Calculated properties

AlAs₃N₃P in No. 156 | SOGGA | atomic volume 16.5 Å^3/atom
TaAuAg in P4/nmm | PBEsol | resistivity ρ at 300 K 10.1 μΩ·cm